Calculated properties

Task: estimate the HSE06 hybrid DFT result for a vacancy of In in bixbyite In2O3 in Ia-3 (on the In site with 6 O neighbours at a mean 2.19 Å, net spin 1 μB at charge 0 and 0 μB at charge -1) (remark: one charge is never the lowest (negative U); a lower electronic state was found; the host also self-traps holes; such values missed their lab check).
Answer: spectral width of the emission at T = 0 K (h⁺ capture, initial q = -1) 0.48 eV